Computed values

the gas-phase dissociative electron attachment e⁻ + YFCl2 → YCl2⁻ + F by PBE0-D3(BJ)//ωB97X-D3(BJ) (remark: not checked against measurements) => thermodynamic threshold (T = 0 K) 5.27 eV